We ran revPBE on Cs2BiPb3 (R-3m) and found that its volume is 42 Å³ per atom.
We ran PET-OMat-S (machine-learned potential) on K3NaAg8 (P3m1) and found that its elastic constant C44 is 13.87 GPa.
We ran PBE+U on V2Ni2O3F9 (C2) and found that its largest spin moment on one atom is 1.850 μB.
When YAuH2F2 (R3m) is calculated with PBE+D3(BJ), the volume is 15 Å³ per atom.
We ran DFT (LDA) on WMo2VS8 (Imm2, orthorhombic) and found that its computed band gap is 0.0 eV.
We ran DFT (LDA) on Ag4ClI3 (P3m1, trigonal) (+2% uniaxial strain along [11-20]) and found that its mean electron effective mass is 0.20 electron masses.
When KNaTaNbO6 (Pmmm) (-0.8% biaxial strain in the (100) plane) is calculated with DFT-PBEsol, the lattice constant a is 3.977 Å, the lattice constant b is 5.565 Å, the lattice constant c is 5.567 Å, the density is 5.821 g/cm³, the mean distance to the nearest neighbour is 2.134 Å and the shortest distance from Ta to its first shell of neighbours is 1.970 Å.
When CdHgI4 (P-4m2, tetragonal) is calculated with vdW-DF, the volume is 47 Å³ per atom.
When Na3As-type rubidium antimonide (-4.5% uniaxial strain along [1-100], other dimensions held) is calculated with DFT-PBEsol (remark: without LO-TO splitting), the highest zone-center phonon frequency is 106 cm⁻¹.
When Hf4CN3 (Pm-3m, cubic) (-1% biaxial strain in the (001) plane) is calculated with DFT-r2SCAN, the density of states within about 0.2 eV of the Fermi level is 0.254 states/eV per atom, the energy relative to the unstrained cell is 5.318 meV/atom and the mean in-plane stress, positive in tension is -7.176 GPa.
When MgS2 (P63/mmc, hexagonal) is calculated with DFT (LDA), the volume is 20 Å³ per atom.
We ran DFT-r2SCAN on PbFeO2 (P4/mmm, tetragonal) and found that its density of states within about 0.2 eV of the Fermi level is 0.221 states/eV per atom, its mean Fermi velocity is 3.272 10⁵ m/s, its spin polarisation near the Fermi level is -55.82 % and its largest spin moment on one atom is 3.466 μB.